DFT results

Compound; Symmetry; Theory; Remark; Formation energy [eV atom⁻¹]; experiment
carborundum (SiC); P6̄m2; PW91; doubtful: it includes the strain energy of another functional's geometry; 1.1; SiC (phase not stated): formation enthalpy = -65.3 kJ/mol (298 K)